Calculated properties

the aqueous cleavage of the Ti-N bond of Ti(OH)3-NHTi(OH)3 (a cluster model of the oxidised surface of a nitride of Ti) by H2SO4, 3 further explicit waters, etchant at 1 mol/L, its parts already together, an alternative to the lowest path found, a path on which the metal first binds the new group; ωB97M-V/SMD//B3LYP-D4 (remark: this method missed its lab check; the metal has fewer neighbors than in many solids, so may react far more easily than its film; the metal may hold too few waters; ωB97M-V's barriers on metals are below measured ones; forms with a further bridge, which can be much lower, were left out); Gibbs free energy of activation ΔG‡ at 25 °C for the greatest climb from the reactants or any previously reached minimum 53.1 kJ mol⁻¹
oxidation of the Si–Si bond in the silicon cluster model Si(OH)<sub>3</sub>-SiH<sub>3</sub> by HO<sub>2</sub>⁻ in aqueous solution, 6 further explicit waters, etchant at 1 mol/L, multistep oxidation; ωB97M-V/SMD//B3LYP-D4 (remark: this method missed its lab check); Gibbs free energy of activation ΔG‡ at 25 °C for the greatest climb from the reactants or any previously reached minimum 39.6 kJ mol⁻¹; log10 of the Eyring rate constant per bond (s⁻¹) at 25 °C and 1 M etchant 5.9; Eyring log(k<sub>2</sub>/M⁻¹ s⁻¹) per bond at 25 °C and infinite dilution 7.5
aqueous cleavage of the Si-O bond of Si(OH)-O at a bridgehead of the cage Si(OSiH2O)3SiH (a cluster model of SiO2) by H3PO4, 3 further explicit waters, etchant at 1 mol/L, associative path; LC-ωPBE-D3(BJ)/SMD//B3LYP-D4 (remark: this method missed its lab check); Gibbs free energy of activation ΔG‡ at 25 °C for the greatest climb from the reactants or any previously reached minimum 66.5 kJ mol⁻¹; log10 of the Eyring rate constant per bond (s⁻¹) at 25 °C and 1 M etchant 1.1
aqueous reaction in which the HO<sub>2</sub>⁻ anion oxidizes the silicon–germanium bond of the SiGe model cluster Si(GeH<sub>3</sub>)<sub>2</sub>(OH)-GeH<sub>3</sub>, 3 further explicit waters, etchant at 1 mol/L, multistep oxidation; r²SCAN-D4/SMD//B3LYP-D4 (remark: this method missed its lab check; ωB97M-V's barriers for Ge and SiGe are far above those from measured etch rates); Gibbs free energy of activation ΔG‡ at 25 °C for the greatest climb from the reactants or any previously reached minimum 42.4 kJ mol⁻¹; log10 of the Eyring rate constant per bond (s⁻¹) at 25 °C and 1 M etchant 5.4
aqueous oxidation of the Ge-H bond of GeH(GeH3)2-H (a cluster model of germanium) by H2O2 with H3O⁺, 3 further explicit waters, etchant at 1 mol/L, its parts already together, one-step oxidation; LC-ωPBE-D3(BJ)/SMD//B3LYP-D4 (remark: this method missed its lab check; ωB97M-V's barriers for Ge and SiGe are far above those from measured etch rates); Gibbs free energy of activation ΔG‡ at 25 °C for the greatest climb from the reactants or any previously reached minimum 141.2 kJ mol⁻¹; lg(k/s⁻¹) per bond from Eyring theory at 25 °C and c(preassociated etchant) = 1 mol/L -11.9
aqueous cleavage of the Si-Si bond of SiF-Si at a corner of a ten-atom cage cut from silicon and capped with H, as on a (111) face (a cluster model of silicon) by HF, 3 further explicit waters, etchant at 1 mol/L, associative path; ωB97M-V/SMD//B3LYP-D4 (remark: this method missed its lab check; a lower path may exist); Gibbs free energy of activation ΔG‡ at 25 °C for the greatest climb from the reactants or any previously reached minimum 100.1 kJ mol⁻¹; log10 of the Eyring rate constant per bond (s⁻¹) at 25 °C and 1 M etchant -4.7; Eyring log(k<sub>2</sub>/M⁻¹ s⁻¹) per bond at 25 °C and infinite dilution -4.7
the aqueous cleavage of the Zr-O bond of Zr(OH)3-OZr(OH)3 (a cluster model of ZrO2) by two HF, 3 further explicit waters, etchant at 1 mol/L, its parts already together, a path on which the metal first binds the new group; PBE0-D3(BJ)/SMD//B3LYP-D4 (remark: this method missed its lab check; the metal has fewer neighbors than in many solids, so may react far more easily than its film; the metal may hold too few waters; ωB97M-V's barriers on metals are below measured ones; forms with a further bridge, which can be much lower, were left out); Gibbs free energy of activation ΔG‡ at 25 °C for the greatest climb from the reactants or any previously reached minimum 48.1 kJ mol⁻¹; lg(k/s⁻¹) per bond from Eyring theory at 25 °C and c(preassociated etchant) = 1 mol/L 4.4
Si-H bond cleavage in Si(SiH<sub>3</sub>)<sub>3</sub>-H (Si cluster model) by aqueous HCl, 3 further explicit waters, etchant at 1 mol/L, its parts already together, direct path with no adduct; ωB97M-V/SMD//B3LYP-D4 (remark: this method missed its lab check); Gibbs free energy of activation ΔG‡ at 25 °C for the greatest climb from the reactants or any previously reached minimum 101.6 kJ mol⁻¹; lg(k/s⁻¹) per bond from Eyring theory at 25 °C and c(preassociated etchant) = 1 mol/L -5.0